Calculated properties

nickel cobalt selenide NiCo2Se4 in Fd-3m by DFT-PBE -> mean density of states in a window of roughly ±0.4 eV centred on EF 0.499 states/eV per atom
Ni3O4 spinel by DFT-PBE (remark: doubtful: the average over energy may be far from the value at the Fermi level itself, and can even change the other way) -> mean density of states in a window of roughly ±0.4 eV centred on EF 0.625 states/eV per atom
tantalum niobium tungsten carbide TaNb2W3C5 in Cm, ε_biax = +1% in the (010) plane by DFT-r2SCAN -> mean density of states in a window of roughly ±0.4 eV centred on EF 0.377 states/eV per atom, strain energy Es 3.756 meV/atom, average of the two in-plane principal stresses (tension taken as positive) 5.187 GPa
manganese platinum nitride Mn3PtN in R-3m, at 8 GPa by DFT-PBEsol -> mean density of states in a window of roughly ±0.4 eV centred on EF 1.185 states/eV per atom, maximum site-projected spin moment 1.398 μB
CaAgCoAs2 in I-4m2 by AM05 -> mean density of states in a window of roughly ±0.4 eV centred on EF 0.735 states/eV per atom, maximum site-projected spin moment 1.111 μB
zirconium niobium oxide ZrNbO4 in C2/m by DFT-r2SCAN -> mean density of states in a window of roughly ±0.4 eV centred on EF 0.132 states/eV per atom
Ti8Mo4CN3 in P-3m1, at 12 GPa by r²SCAN+SOC -> mean density of states in a window of roughly ±0.4 eV centred on EF 0.781 states/eV per atom
tungsten molybdenum nitride WMoN2 in P-3m1 by DFT-PBE (remark: doubtful: the cells may differ in a second way, such as a distortion that only some of them made, so their differences needn't come from the stated change) -> mean density of states in a window of roughly ±0.4 eV centred on EF 0.464 states/eV per atom, energy per atom referenced to the Cm atomic arrangement 14.17 meV/atom
VNbN2 in P321 by DFT-PBE -> mean density of states in a window of roughly ±0.4 eV centred on EF 0.249 states/eV per atom
cerium yttrium cobalt boride CeYCo6B4 in P6/mmm, ε_biax = -3% in the (0001) plane by DFT-r2SCAN -> mean density of states in a window of roughly ±0.4 eV centred on EF 0.504 states/eV per atom, average of the two in-plane principal stresses (tension taken as positive) -11.79 GPa
barium cadmium tin hydride Ba2CdSnH8 in P4mm, ε_biax = -1% in the (001) plane by PBE+D3(BJ) -> mean density of states in a window of roughly ±0.4 eV centred on EF 0.073 states/eV per atom, strain energy Es 0.777 meV/atom, average of the two in-plane principal stresses (tension taken as positive) -0.757 GPa
tantalum tungsten nitride TaWN2 in Cm, biaxially strained by +1.6% in the (001) plane, cell otherwise fixed by DFT-r2SCAN -> mean density of states in a window of roughly ±0.4 eV centred on EF 0.402 states/eV per atom, strain energy Es 12.03 meV/atom, average of the two in-plane principal stresses (tension taken as positive) 9.787 GPa